Simulation summary

SnCdSeTe (space group Pmn2_1), on the lattice of SnGeSeTe by DFT-LDA (remark: without LO-TO splitting) -> ω_max(Γ) 205 cm-1